Calculated properties

compound & symmetry & system & functional & remark & result \\
\hline
Fe2PtPd & Cmmm & - & DFT-PBEsol & - & longest distance from Fe to its first shell of neighbours 2.682 Å \\
FeNiP & Pm & -1% biaxial strain in the (010) plane & DFT-PBE & - & longest distance from Fe to its first shell of neighbours 2.712 Å; strain normal to the (010) plane 1.101 % \\
Na4Fe3ZnAs4 & Pmm2 & +1% uniaxial strain along [100] & DFT-PBE & - & longest distance from Fe to its first shell of neighbours 2.900 Å; mean transverse strain -0.320 % \\
NaLiFe$_{2}$F$_{6}$ & Amm2 & - & DFT-PBEsol & - & longest distance from Fe to its first shell of neighbours 2.072 Å \\
Na$_{4}$FeO$_{3}$ & Cc & +2% uniaxial strain along [001] & DFT-r2SCAN & - & longest distance from Fe to its first shell of neighbours 1.881 Å; mean transverse strain -0.414 % \\
Fe$_{5}$CoB$_{6}$ & Amm2 & +1.2% biaxial strain in the (100) plane & DFT-PBE & - & longest distance from Fe to its first shell of neighbours 2.176 Å; strain normal to the (100) plane -1.171 % \\
FeNi7 & Cmmm & - & DFT-PBEsol & - & longest distance from Fe to its first shell of neighbours 2.458 Å \\
Cu2FeSnS4 & Fmm2 & - & DFT-PBE & - & longest distance from Fe to its first shell of neighbours 2.291 Å \\
β-FeB & Pnma & -1.2% biaxial strain in the (100) plane & DFT-PBE & - & longest distance from Fe to its first shell of neighbours 2.168 Å; strain normal to the (100) plane 1.411 % \\
FeCo4 & C2/m & +3% uniaxial strain along [100] & DFT-PBEsol & - & longest distance from Fe to its first shell of neighbours 2.517 Å; mean transverse strain -0.735 % \\
ScAu$_{2}$FeO$_{4}$ & C2/m & -1% biaxial strain in the (001) plane & DFT-r2SCAN & - & longest distance from Fe to its first shell of neighbours 2.053 Å; strain normal to the (001) plane 0.590 % \\
FeNi$_{5}$O$_{6}$ & C2/m & -1% biaxial strain in the (001) plane & DFT-PBE & not the ground state & longest distance from Fe to its first shell of neighbours 2.147 Å; strain normal to the (001) plane 1.128 % \\
CoFe & Cmmm & +1.5% uniaxial strain along [001] & DFT-PBEsol & - & longest distance from Fe to its first shell of neighbours 2.437 Å; mean transverse strain -0.438 % \\
Mn$_{2}$Fe$_{3}$ & Fmmm & -1.2% biaxial strain in the (001) plane & DFT-PBEsol & - & longest distance from Fe to its first shell of neighbours 2.426 Å; strain normal to the (001) plane 0.837 % \\
RuFe & Cm & +1% biaxial strain in the (001) plane & DFT-PBEsol & doubtful & longest distance from Fe to its first shell of neighbours 2.653 Å; strain normal to the (001) plane -0.817 % \\
Fe$_{2}$Co$_{3}$Ni$_{3}$ & Pmmm & +2.4% uniaxial strain along [100] & DFT-PBE & - & longest distance from Fe to its first shell of neighbours 2.531 Å; mean transverse strain -0.877 % \\
Fe$_{3}$PtPdNi & Amm2 & - & DFT-PBE & - & longest distance from Fe to its first shell of neighbours 2.831 Å \\
FeNi2 & Cmmm & - & DFT-PBE & - & longest distance from Fe to its first shell of neighbours 2.530 Å \\
FeSb & Cmcm & -2.4% biaxial strain in the (001) plane & DFT-PBEsol & - & longest distance from Fe to its first shell of neighbours 2.562 Å; strain normal to the (001) plane 1.990 % \\
Fe$_{2}$OF$_{3}$ & Cmcm & -1% biaxial strain in the (001) plane & DFT-PBE & not the ground state & longest distance from Fe to its first shell of neighbours 2.129 Å; strain normal to the (001) plane 0.991 % \\
CsKFe$_{4}$As$_{4}$ & Cmmm & -1.5% uniaxial strain along [100] & DFT-PBE & - & longest distance from Fe to its first shell of neighbours 2.343 Å; mean transverse strain 0.407 % \\
FePt$_{2}$Ni & Pmmm & -1.2% uniaxial strain along [001] & DFT-PBEsol & - & longest distance from Fe to its first shell of neighbours 2.677 Å; mean transverse strain 0.366 % \\
Fe$_{2}$Co$_{3}$Au$_{3}$ & Pmmm & at 4 GPa & DFT-PBE & - & longest distance from Fe to its first shell of neighbours 2.780 Å; change in volume -2.275 % \\
VFeP$_{2}$S$_{6}$ & C2 & at 3 GPa & rVV10 & - & longest distance from Fe to its first shell of neighbours 2.650 Å; change in volume -6.697 % \\
FePtGe$_{2}$ & P2$_{1}$ & -2.4% biaxial strain in the (001) plane & DFT-PBE & - & longest distance from Fe to its first shell of neighbours 2.591 Å; strain normal to the (001) plane 3.987 % \\
FeCo$_{9}$ & Amm2 & - & DFT-PBE & - & longest distance from Fe to its first shell of neighbours 2.516 Å \\
SrFe2P4O14 & P-1 & -3% biaxial strain in the (001) plane & DFT-PBEsol & not the ground state & longest distance from Fe to its first shell of neighbours 2.098 Å; strain normal to the (001) plane 2.797 % \\
Fe5Pt2Ni3 & P2/m & at 12 GPa & DFT-PBEsol & - & longest distance from Fe to its first shell of neighbours 2.649 Å; change in volume -4.728 % \\
Fe$_{5}$Co$_{3}$ & C2/m & +1.2% biaxial strain in the (001) plane & DFT-PBEsol & - & longest distance from Fe to its first shell of neighbours 2.457 Å; strain normal to the (001) plane -0.901 % \\
Mo3Fe3AlGe & Pm & +1.6% biaxial strain in the (010) plane & DFT-PBE & - & longest distance from Fe to its first shell of neighbours 2.910 Å; strain normal to the (010) plane -1.090 % \\
FeNbSe$_{4}$ & Cm & +1% biaxial strain in the (100) plane & PBE+D3(BJ) & - & longest distance from Fe to its first shell of neighbours 2.436 Å; strain normal to the (100) plane -0.730 % \\
MnP-type FeAs & Pnma & at 5 GPa & DFT-PBE & - & longest distance from Fe to its first shell of neighbours 2.468 Å; change in volume -3.225 % \\